crystal & space group & system & method & remark & result \\
\hline
SrTaIr2Al & I-4m2 & - & r²SCAN & - & unit-cell edge length a 4.232 Å; cell parameter along the c axis 11.24 Å; ρ$_{calc}$ 11.22 g/cm3; average nearest-neighbor distance 2.714 Å; minimum interatomic distance 2.572 Å \\
(10-11)-oriented Bi$_{2}$CaZn$_{2}$ surface & P-3m1, #164 & thickness t = 10.4 Å & vdW-DF3-opt1 & - & ionization potential (IP) 4.06 eV \\
Sr$_{3}$ZnPtO$_{6}$ & R$\bar{3}$c & B-for-Zn substitution, substituted fraction x = 1/4 & r²SCAN & - & unit-cell edge length a 9.682 Å; cell parameter along the c axis 11.22 Å; doped-site bond distance d$_{avg}$, averaged over the 6 nearest neighbours 1.914 Å; ΔV$_{atom}$/V$_{atom}$ 0.120 % \\
(100)-oriented Pd$_{4}$Sn surface & Fdd2, #43 & thickness t = 7.2 Å & HISS & doubtful: it includes the strain energy of another functional's geometry & γ$_{surf}$ 1.05 J m⁻² \\
GeMgPdPt & F-43m, #216 & - & r2SCAN+rVV10 & - & electronic density of states near the Fermi level (within about 0.2 eV) 0.414 states/eV per atom; average band velocity magnitude at E$_{F}$ 7.081 10⁵ m/s \\
MoV$_{6}$W & Amm2, #38 & neutral vacancy on the molybdenum sublattice (v$_\text{Mo}$), 32-atom supercell, referenced to the pure elements & HSE & doubtful: it includes the strain energy of another functional's geometry & ΔE$_{f}$ 3.72 eV \\
CdHg$_{4}$S$_{3}$SeTe & C222, #21 & - & r²SCAN & - & mixing enthalpy with respect to I-4m2 CdHg$_{4}$Se$_{4}$Te and I-4m2 CdHg$_{4}$S$_{4}$Te 6.870 meV/atom \\
(11-20)-oriented MgS$_{3}$Te$_{2}$Zn$_{4}$ surface & R3m, #160 & thickness t = 4.0 Å & GGA-PBEsol & - & ionization potential (IP) 5.98 eV \\
LN-type O$_{3}$SnZn & - & substitutional magnesium impurity at the zinc site (MgZn), 1 of 8 replaced & r2SCAN+D3(BJ)-ATM & - & ΔE$_{sub}$ -2.87 eV \\
BaCu$_{2}$In & R-3m, #166 & - & r²SCAN & - & electronic density of states near the Fermi level (within about 0.4 eV) 0.502 states/eV per atom \\
(001)-oriented CoGe$_{4}$Ir$_{2}$ surface & C2/m, #12 & thickness t = 11.1 Å & PBEsol+DMFT & - & calculated VBM–CBM gap 0.00 eV \\
BiGaPt$_{5}$ & P4/mmm, #123 & substitutional tin impurity at the bismuth site (SnBi), 1 of 4 replaced & HSE & - & electronic density of states near the Fermi level (within about 0.4 eV) 0.252 states/eV per atom \\
Sr2PtSn6 & P-3m1 & (0001) surface, 6.0 Å film & r2SCAN+SOC & - & electron work function 3.48 eV \\
Cd2Hg3ZnS6 & P3m1 & neutral Hg vacancy (site 2 of 3), 48-atom cell, from the pure elements & r²SCAN & doubtful & ΔE$_{f}$ 2.63 eV \\
In$_{6}$S$_{2}$Se$_{3}$Te & Cm, #8 & 2D form, 1-layer & PET-OMAD-S+D3(BJ) (machine-learned potential) & - & cleavage energy 0.47 J m⁻² \\
S$_{2}$Ti & I4$_{1}$/amd, #141 & substitutional selenium impurity at the sulfur site (SeS), 1 of 32 replaced & r2SCAN-L & doubtful: it includes the strain energy of another functional's geometry & ΔE$_{sub}$ 0.39 eV \\
WTaAs3 & C2/m & (100) surface, 11.0 Å film & r²SCAN & - & calculated VBM–CBM gap 0.00 eV \\
(100)-oriented AgAs$_{2}$ surface & P2$_{1}$/c, #14 & thickness t = 11.7 Å & HSE & - & ionization potential (IP) 4.57 eV \\
Li5CrCl8 & Cmmm & - & SOGGA11-X & - & calculated widest gap in the density of states around E$_{F}$ 6.359 eV; calculated HOMO-LUMO gap 6.359 eV; maximum site-projected spin moment 2.988 Bohr magnetons \\
Fe$_{8}$Ir & I4/mmm, #139 & - & GGA-PBEsol & - & elastic stiffness constant C$_{13}$ 169.8 GPa; elastic stiffness constant C$_{33}$ 311.9 GPa; elastic stiffness constant C$_{44}$ 131.6 GPa; maximum site-projected spin moment 2.374 Bohr magnetons; Poisson's ratio (Voigt–Reuss–Hill average) 0.298; polycrystalline longitudinal sound velocity 5.801 km/s \\
As$_{2}$Ga$_{4}$PSb & P-4m2, #115 & - & r²SCAN & - & unit-cell edge length a 4.053 Å; cell parameter along the c axis 11.46 Å; ρ$_{calc}$ 5.132 g/cm3; average nearest-neighbor distance 2.460 Å; avg. distance from Sb to its 4 NNs 2.593 Å \\
As$_{2}$Cr$_{3}$Fe$_{3}$Ge & P31m, #157 & substitutional manganese impurity at the iron site (MnFe), 1 of 9 replaced & HSE & doubtful: the cell isn't fully relaxed & electronic density of states near the Fermi level (within about 0.4 eV) 0.258 states/eV per atom; spin polarisation in the vicinity of the Fermi level 24.06 %; net spin magnetisation per cell 55.9 Bohr magnetons; maximum site-projected spin moment 3.781 Bohr magnetons \\
(110)-oriented AgCl$_{6}$Rb$_{2}$Rh surface & Fm-3m, #225 & thickness t = 7.0 Å & vdW-DF & - & ionization potential (IP) 5.80 eV \\
(001)-oriented SnTi$_{2}$ surface & Cmcm, #63 & thickness t = 6.6 Å & GGA-PBEsol & - & electronic density of states near the Fermi level (within about 0.2 eV) 1.784 states/eV per atom \\
(11-20)-oriented AsCaHZn surface & R-3m, #166 & thickness t = 10.2 Å & HSE & - & calculated VBM–CBM gap 1.81 eV \\
CaO$_{3}$Zr & - & (010) thin film, film thickness ~10 Å, plane indexed on the ordered lattice, Sr replacing the outermost Ca atoms & HISS & - & ionization potential (IP) 3.59 eV \\
(100)-oriented perovskite HfS$_{3}$Sr surface & - & thickness t = 10.6 Å & HSE & - & electron affinity χ 4.13 eV \\
TaNbW6 & Cmmm & neutral Ta-on-Nb antisite, 32-atom cell & HSE & - & electronic density of states near the Fermi level (within about 0.4 eV) 0.333 states/eV per atom \\
CoFe$_{2}$NiSn$_{4}$Zr$_{4}$ & P4, #75 & - & PET-OMat-S (machine-learned potential) & - & isotropic aggregate V$_{S}$ 2.733 km/s; Debye temperature from elastic constants 344.6 K \\
(001)-oriented La$_{2}$N$_{4}$W surface & Fddd, #70 & thickness t = 6.6 Å & r²SCAN & - & electron affinity χ 3.38 eV \\
NbRh$_{2}$Ru$_{4}$Ta & Pmm2, #25 & substitutional gold impurity at the ruthenium site (AuRu) (site 4 of 4), 1 of 16 replaced & r2SCAN+SOC & - & electronic density of states near the Fermi level (within about 0.4 eV) 0.839 states/eV per atom \\
Ag$_{2}$BaSb$_{2}$Sr & P-3m1, #164 & substitutional tin impurity at the antimony site (SnSb), 1 of 8 replaced & GGA-PBEsol & - & ΔE$_{sub}$ 0.86 eV \\